DFT results

Compound, Space group, Functional, Calculated band gap [eV]
Mg3SnO5, Cmcm, r²SCAN, 2.4